DFT results

Calculations on the neutral Mg_i defect in triclinic MgTiO3 [P-1] (30 atoms per supercell, pure elements as reference) with PBEsol (remark: doubtful: it relaxed to a cell whose proportions differ from the given one's by over 8%) yield a defect formation energy of 1.4 eV. Calculations on a sheet of C (under +2% of biaxial strain in its plane) with non-SCC DFTB+LJ (tight binding) yield a calculated E_LUMO − E_HOMO of 0.000 eV.